DFT results

r2SCAN+rVV10//rev-vdW-DF2 predicts that Si<sub>2</sub>Cl<sub>6</sub>* on Ni/Si-terminated NiSi(111) with Si* preadsorbed at 2.6 nm⁻² (1.16 nm² cell) (remark: the same calculation in rev-vdW-DF2 missed its lab check on clean surfaces) has an E<sub>ads</sub> (negative if bound) of -0.55 eV and a ΔE<sub>ads</sub> relative to the clean surface (positive = weaker adsorption) of 0.03 eV.
RPBE-D3//r2SCAN+rVV10 predicts that octafluorocyclobutane adsorbed on β-Si3N4(0001) with 6.0 NH2 and 6.0 NH per nm² (coverage 0.67 per nm², intact) (remark: not checked against measurements) has an adsorption energy E<sub>ads</sub> (negative = exothermic) of -0.12 eV.
rev-vdW-DF2 gives cyclic CH<sub>2</sub>CH<sub>2</sub>CH<sub>2</sub>CH<sub>2</sub>CH<sub>2</sub> adsorbed on the Ni(111) surface (remark: this method missed its lab check) an E<sub>ads</sub> (negative if bound) of -0.52 eV and a formation energy ΔE<sub>f</sub> with respect to gaseous CH<sub>4</sub> and H<sub>2</sub> of 2.94 eV.
optB88-vdW//rev-vdW-DF2 predicts that CO adsorbed on the mixed aluminum/nickel-terminated (110) face of NiAl already covered with 5.3 Al(CH<sub>3</sub>) species per square nanometer (0.94 nm² cell) (remark: the same calculation in rev-vdW-DF2 missed its lab check on clean surfaces) has an E<sub>ads</sub> (negative if bound) of -1.29 eV and a ΔE<sub>ads</sub> relative to the clean surface (positive = weaker adsorption) of -0.06 eV.
optB88-vdW//rev-vdW-DF2 gives TiBr<sub>4</sub>/γ-TiAl(110) (Al-terminated) (remark: the same calculation in rev-vdW-DF2 missed its lab check) an E<sub>ads</sub> (negative if bound) of -2.42 eV and a ΔE<sub>f</sub> (vs. Ti(s), HBr(g), H<sub>2</sub>(g)) of -7.58 eV.
RPBE-D3//r2SCAN+rVV10 predicts that NMe2Pr adsorbed on hydroxylated α-Al2O3(0001), with 15.3 bridging OH per nm² (coverage 0.73 per nm², intact) (remark: not checked against measurements) has an adsorption energy E<sub>ads</sub> (negative = exothermic) of -0.84 eV.
rev-vdW-DF2 predicts that H2 adsorbed on Si-terminated C49-TiSi2(021) (axes a < c < b) (remark: this method missed its lab check) has an E<sub>ads</sub> (negative if bound) of -0.05 eV.
HSE06-D3//r2SCAN+rVV10 gives ZnCl<sub>2</sub> on hydroxylated α-cristobalite SiO<sub>2</sub>(101) with 4.9 Q3 silanols per nm² (coverage 0.61 per nm², intact) (remark: the same calculation in r2SCAN+rVV10 missed its lab check) an adsorption energy E<sub>ads</sub> (negative = exothermic) of -1.36 eV.
vdW-DF2 gives tricarbonyl(1,3-cyclohexadiene)ruthenium adsorbed on bare Mo(110) (coverage 0.89 per nm², intact) (remark: the same calculation in r2SCAN+rVV10 missed its lab check) an adsorption energy E<sub>ads</sub> (negative = exothermic) of -2.62 eV.
ωB97M-V//r2SCAN+rVV10 gives SiMe2(NMe2)2 adsorbed on fluorinated monoclinic ZrO2(-111), with 18.0 F per nm² (coverage 0.75 per nm², intact) (remark: not checked against measurements; the surface is metastable, as it has a lower form; a bond of the surface opens) an adsorption energy E<sub>ads</sub> (negative = exothermic) of -1.89 eV.
rev-vdW-DF2//r2SCAN+rVV10 predicts that chlorine adatom on germanium (111) whose top-layer atoms each carry one hydrogen atom (coverage 0.80 per nm²) (remark: not checked against measurements; at best metastable, as a reacted form is lower in r2SCAN+rVV10; a bond of the surface opens) has an adsorption energy E<sub>ads</sub> (negative = exothermic) of -1.53 eV and an adsorption energy E<sub>ads</sub>, with ½ E(Cl<sub>2</sub>) as the adsorbate reference of -0.12 eV.
optB88-vdW//rev-vdW-DF2 predicts that Co(CH<sub>2</sub>CHCH<sub>2</sub>)(CO)<sub>3</sub>(ads) on Co(0001) (remark: the same calculation in rev-vdW-DF2 missed its lab check) has an E<sub>ads</sub> (negative if bound) of -2.36 eV and a formation energy referenced to solid Co and gas-phase CH<sub>4</sub>, H<sub>2</sub>O and H<sub>2</sub> of 6.38 eV.
RPBE-D3//r2SCAN+rVV10 predicts that SiF<sub>4</sub> on clean Si<sub>0.5</sub>Ge<sub>0.5</sub>(100)-p(2×2) with buckled dimers (coverage 0.82 per nm², intact) (remark: the same calculation in r2SCAN+rVV10 missed its lab check; one random arrangement of the alloy; at best metastable, as a reacted form is lower in r2SCAN+rVV10) has an adsorption energy E<sub>ads</sub> (negative = exothermic) of -0.24 eV.
HSE06-D3//r2SCAN+rVV10 gives NbCl<sub>5</sub> adsorbate on a fluorinated m-HfO<sub>2</sub>(-111) slab, 18.3 F atoms/nm² (coverage 0.76 per nm², intact) (remark: not checked against measurements; partly dissociated, with a bond stretched by over 18%; the surface is metastable, as it has a lower form; a bond of the surface opens) an adsorption energy E<sub>ads</sub> (negative = exothermic) of -1.36 eV.
rev-vdW-DF2//r2SCAN+rVV10 gives XeF<sub>2</sub> on bare TiO<sub>2</sub> anatase (101) (coverage 0.86 per nm², intact) (remark: not checked against measurements; at best metastable, as a reacted form is lower in r2SCAN+rVV10) an adsorption energy E<sub>ads</sub> (negative = exothermic) of -0.68 eV.
rev-vdW-DF2//r2SCAN+rVV10 gives Mo(CO)6 adsorbed on hydroxylated bixbyite Y2O3(111), with 3.1 bridging OH per nm² (coverage 0.52 per nm², intact) (remark: not checked against measurements; a bond of the surface opens) an adsorption energy E<sub>ads</sub> (negative = exothermic) of -1.20 eV.
RPBE//rev-vdW-DF2 gives Al(CH<sub>3</sub>CH(CH<sub>2</sub>)CH<sub>3</sub>)2(Me-amd) on Al/Ir-terminated IrAl(110) (Me-amd: N,N'-dimethylacetamidinate) (remark: the same calculation in rev-vdW-DF2 missed its lab check) an E<sub>ads</sub> (negative if bound) of 0.08 eV and a formation energy referenced to solid Al and gas-phase CH<sub>4</sub>, NH<sub>3</sub> and H<sub>2</sub> of 10.91 eV.
optB88-vdW//rev-vdW-DF2 predicts that HF adsorbed on Al-terminated RuAl(100) (remark: the same calculation in rev-vdW-DF2 missed its lab check; some starts fell apart, so it may be short-lived) has an E<sub>ads</sub> (negative if bound) of -0.32 eV.
optB88-vdW//rev-vdW-DF2 predicts that the C<sub>2</sub>H<sub>6</sub> adsorbate on the Si termination of HfSi(210) (axis convention b < c < a) (remark: the same calculation in rev-vdW-DF2 missed its lab check) has an E<sub>ads</sub> (negative if bound) of -0.45 eV and a formation energy ΔE<sub>f</sub> with respect to gaseous CH<sub>4</sub> and H<sub>2</sub> of 0.26 eV.
rev-vdW-DF2//r2SCAN+rVV10 predicts that SiH<sub>4</sub> on AlN(0001) with 75% of top Al sites capped by NH<sub>2</sub> and 25% by NH<sub>3</sub> (coverage 1.00 per nm², intact) (remark: not checked against measurements; the slab has an unscreened polarization field) has an adsorption energy E<sub>ads</sub> (negative = exothermic) of -0.20 eV.
rev-vdW-DF2//r2SCAN+rVV10 gives SiCl<sub>4</sub> adsorbed on OH-terminated 4H-SiC(0001), with one OH on each top Si atom (coverage 1.02 per nm², intact) (remark: not checked against measurements; an idealized termination) an adsorption energy E<sub>ads</sub> (negative = exothermic) of -0.32 eV.
r2SCAN+rVV10 predicts that SiCl<sub>4</sub> on clean Nb(110) (coverage 0.81 per nm², intact) (remark: this method missed its lab check; at best metastable, as a reacted form is lower in r2SCAN+rVV10) has an adsorption energy E<sub>ads</sub> (negative = exothermic) of -0.56 eV.
optB88-vdW//rev-vdW-DF2 predicts that HCN adsorbed on the Si-terminated (112) surface of tetragonal MoSi<sub>2</sub> precovered with Si at 16.9 nm⁻² (1.24 nm² cell) (remark: the same calculation in rev-vdW-DF2 missed its lab check on clean surfaces; the surface itself rearranges; the layer rearranges into a lower form than its reference; the layer has a lower arrangement that the search missed) has an E<sub>ads</sub> (negative if bound) of -1.85 eV and a ΔE<sub>ads</sub> relative to the clean surface (positive = weaker adsorption) of -0.25 eV.
rev-vdW-DF2 gives ZrCl<sub>4</sub> adsorbed at the bare (100) facet of TiN (coverage 0.86 per nm², intact) (remark: the same calculation in r2SCAN+rVV10 missed its lab check) an adsorption energy E<sub>ads</sub> (negative = exothermic) of -3.39 eV.